DFT results

At the r²SCAN on r²SCAN+rVV10 geometries level, a surface N atom (bonded to 2 Si, and to C of the adsorbate; 0.2 Å below the adsorbate-free surface's top heavy atom) beside reacted dicobalt hexacarbonyl tert-butylacetylene (split into C12H9Co2O6 (on N and Si) and H (on N)) on bare β-Si3N4(0001) (coverage 0.67 per nm²) (remark: the surface is metastable, as it has a lower form; other products may be lower) shows a ground-state Bader charge of N of -1.90 e and a Bader charge of N with the core hole (hole charge included) of -1.53 e.
According to r²SCAN on r²SCAN+rVV10 geometries, an N atom (in C11H24HfN3; bonded to 2 C and Hf, and to Hf of the surface) of reacted HfCp(NMe2)3 (turned into C11H24HfN3 (with H from the slab, on Hf and O)) on hydroxylated monoclinic HfO₂(001) surface (7.6 bridging OH/nm²) (adsorbed at a surface density of 0.95 × 10¹⁴ per cm²) (remark: other products may be lower) has a ground-state Bader charge of N of -1.28 e, a Bader charge of N with the core hole (hole charge included) of -1.20 e and a core-hole-induced increase in the adsorbate's Bader electron count (overestimates CT) of 0.18.
According to r²SCAN, a N-site vacancy neighboring S on the N site in aluminum nitride (net charge -2 e) (remark: leaves out electrons in basins with no nucleus) has a Q_N (Bader, single atom at r = 4.3 Å from the defect centre) of -2.43 e and a Q_N (Bader, single atom at r = 4.5 Å from the defect centre) of -2.40 e.